Simulation summary

actinium platinum silicide AcPt2Si2 (#139)
functional: r2SCAN meta-GGA
density: 11.41 g/cm³
cohesive energy: 5.93 eV/atom
states at Fermi level: 0.369 per eV per atom

PbPtS2 (P4bm)
functional: r2SCAN meta-GGA
density: 8.74 g/cm³
cohesive energy: 4.11 eV/atom
states at Fermi level: 0.023 per eV per atom

YOI (#166)
functional: rev-vdW-DF2
density: 5.49 g/cm³

cesium iridium platinum germanide CsIrPtGe3 (#156)
functional: r2SCAN+rVV10
density: 9.01 g/cm³
energy above competing phases: 179 meV/atom
cohesive energy: 4.66 eV/atom
states at Fermi level: 0.56 per eV per atom

ZrIr2Si2 (Pbcm)
functional: r2SCAN meta-GGA
density: 11.69 g/cm³
energy above competing phases: 93 meV/atom
cohesive energy: 6.78 eV/atom
states at Fermi level: 0.40 per eV per atom

cerussite (PbCO3) (#62)
functional: r2SCAN meta-GGA
density: 6.58 g/cm³
energy above competing phases: -75 meV/atom
cohesive energy: 5.28 eV/atom
expt.: density 6.55 g/cm³ (cerussite, aragonite type, specific gravity), cohesive energy 2358.3 kJ/mol, or 4.8884 eV per atom (standard enthalpy of atomisation at 298 K)

copper arsenide Cu2As (#129)
functional: DFT (PBE)
density: 7.75 g/cm³
energy above competing phases: 22 meV/atom
cohesive energy: 3.32 eV/atom
states at Fermi level: 0.35 per eV per atom

actinium iridium phosphide AcIr2P (#63)
functional: r2SCAN meta-GGA
density: 13.78 g/cm³
energy above competing phases: 67 meV/atom
cohesive energy: 6.24 eV/atom
states at Fermi level: 0.33 per eV per atom

demicheleite-(Cl) (BiSCl)
functional: r2SCAN+rVV10
density: 5.81 g/cm³
energy above competing phases: 14 meV/atom
cohesive energy: 3.13 eV/atom
expt.: density 6.04 g/cm³ (298 K, X-ray)

Lu3HfCN3 (#160)
functional: r2SCAN meta-GGA
density: 12.00 g/cm³
energy above competing phases: 58 meV/atom
cohesive energy: 6.93 eV/atom
states at Fermi level: 0.05 per eV per atom

Cu3Sb4S8 (#6)
functional: DFT (PBE)
density: 4.55 g/cm³
energy above competing phases: 28 meV/atom
cohesive energy: 3.28 eV/atom
states at Fermi level: 0.44 per eV per atom

pseudowollastonite (CaSiO3) (#15)
functional: r2SCAN meta-GGA
density: 2.92 g/cm³
energy above competing phases: 17 meV/atom
cohesive energy: 6.31 eV/atom
expt.: CaSiO3 (β (wollastonite), P-1): density 2.92 g/cm³

Er2ZrNi2 intermetallic (#148)
functional: r2SCAN meta-GGA
density: 8.93 g/cm³
energy above competing phases: 45 meV/atom
states at Fermi level: 1.05 per eV per atom

UNi4In (F-43m)
functional: r2SCAN meta-GGA
density: 11.36 g/cm³
energy above competing phases: 1 meV/atom
cohesive energy: 4.65 eV/atom

ordered NiSn0.25Ge0.75 (#11)
functional: r2SCAN meta-GGA
density: 8.33 g/cm³
cohesive energy: 4.40 eV/atom
states at Fermi level: 0.342 per eV per atom

lithium barium aluminum phosphide Li3Ba4AlP2 (#160)
functional: BEEF-vdW
density: 3.38 g/cm³
states at Fermi level: 0.36 per eV per atom